Simulation summary

[GFN1-xTB (tight binding)] B4As3P [#215]: bulk elastic modulus = 156 GPa
[r2SCAN] CrMoPd8 [P4/m] (remark: not the ground state): magnetic moment per atom = 0.31 μB/atom